Simulation summary

PBEsol+DMFT gives a neutral Mn vacancy in La2MnIr3 (R-3m) (24-atom cell) a largest lasting moment of a d shell in the paramagnet of 3.313 μB and a largest instantaneous moment of a d shell of 3.544 μB.